Co3In2S2 [R-3m], +0.75% shear strain between [0001] and [11-20]
functional: BLYP
D(E) averaged from about 0.2 eV below to about 0.2 eV above EF: 0.888 states/eV per atom
ΔE vs. the undeformed cell: 0.105 meV per atom
shear component of the stress tensor: 0.255 GPa

Bi2Te3-type indium(III) telluride [R-3m, No. 166], +2.4% biaxial strain in the (0001) plane
functional: r²SCAN+D3(BJ)
D(E) averaged from about 0.2 eV below to about 0.2 eV above EF: 0.236 states/eV per atom